Computed values

| compound | space group | system | method | remark | result |
|---|---|---|---|---|---|
| trigonal Hf3S3SeTe2 | No. 157 | [11-20], [0001] shear strain component = +3.38% | rVV10 | - | total energy per atom referenced to zero strain 0.823 meV/atom; shear stress 0.282 GPa |
| Ca3Sb2S4Te2 | R-3m | - | DFT-LDA | doubtful: it includes the strain energy of another functional's geometry | formation energy per atom -1.34 eV atom⁻¹ |
| rhombohedral ordered InP0.5Sb0.5 | No. 160 | - | DFT-LDA | without LO-TO splitting | maximum zone-center phonon frequency (no LO-TO splitting) 314 cm^-1 |
| monoclinic Cs2Mg2CuAgSe4 | No. 12 | - | PET-OMat-S (machine-learned potential) | - | Voigt–Reuss–Hill shear modulus 8.09 GPa; VRH-averaged elastic modulus E 20.99 GPa; Γ-point frequency of the computational cell's topmost phonon branch 320.6 cm^-1; polycrystalline Poisson's ratio ν (Hill average) 0.298; vL (polycrystal) 2.541 km s⁻¹; transverse elastic wave velocity in the polycrystal 1.363 km s⁻¹ |